When orthorhombic InB3N4 (space group Pmm2, no. 25) is calculated with PBE+D3(BJ), the cell volume per atom is 11.2 Å^3/atom.